Computed values

When Cd substituting for Sn in Ruddlesden-Popper Ba2SnO4 [I4/mmm] (1 in 5) is calculated with AM05, the total spin moment m_s of the cell is 2 Bohr magnetons and the highest spin moment of any atom is 0.291 Bohr magnetons.

We ran r²SCAN on YPd4Zn8 [C2/m] and found that its density of states within about 0.4 eV of the Fermi energy is 0.418 states/eV per atom.